First-principles data

According to r2SCAN+rVV10//rev-vdW-DF2, V5P3 [P63/mcm] (remark: not checked against measurements) has a Δ<sub>f</sub>H at T = 298 K, harmonic, referenced to V(s) + black P of -0.873 eV per atom.